## Ti(N(CH3)2)2Cl2 adsorbed on Al-terminated Al3Ti(110) precovered with 8.6 C per nm², A = 1.4 nm²
rev-vdW-DF2 results
remark: the surface itself rearranges; the layer rearranges into a lower form than its reference; it may split as it lands; the layer has a lower arrangement that the search missed; may include a further rebuilding of the surface
closest Ti(ads)–Al(surf) contact: 2.88 Å
closest N(ads)–Al(surf) contact: 1.92 Å
closest Cl(ads)–Al(surf) contact: 2.28 Å
maximum Ti–N bond distance in the adsorbate: 2.15 Å
adsorbate C–N bond length: 1.48 Å
maximum Ti–Cl bond distance in the adsorbate: 2.50 Å